First-principles data

silicon nitride wet-etch step in which aqueous H3O⁺ breaks the Si-N bond of the model cluster Si(OH)3-NHSiH3 by acid hydrolysis, 3 additional explicit H₂O, etchant at 1 mol L⁻¹, associative reaction path; ωB97M-V/C-PCM//B3LYP-D4 (remark: this method missed its lab check; ωB97M-V's Si-N barriers are far below those from measured etch rates); maximum Gibbs energy rise from the reactants or any minimum to a later transition state at 25 °C 43.0 kJ/mol; decadic logarithm of the Eyring–Polanyi rate per bond in s⁻¹ at 25 °C with etchant at 1 mol dm⁻³ 5.3
decomposition of surface-bound CH2C(N)CHO to surface-bound CH2C(N)CO and hydrogen adatom on Cu(111); optB88-vdW//rev-vdW-DF2 (remark: the same calculation in rev-vdW-DF2 missed its lab check); activation barrier relative to the adsorbed reactant 1.39 eV
pristine Ru(0001) slab, band of the N-N stretch of NH2 bonded to N and Ru (mixed with the skeletal bend at Ru bonded to N and 9 Ru; one mode per cell) at the reacting site after the step N2H4 → NHNH2* + H* (N2H4 dissociates at a bond to H), cell covering 1.0 square nanometres; DFT-PBEsol (remark: not checked against measurements; the product may have lower forms); IR intensity per cell with the field normal to the surface 6.7 km/mol
gaseous SeF4, name: selenium tetrafluoride; binary-encounter-Bethe (BEB) theory on Hartree-Fock orbitals with an ωB97M-V threshold (remark: not checked against measurements); maximum total electron ionization cross section σ_max 6.51 Å²; peak position of the electron-impact ionization cross section 119 eV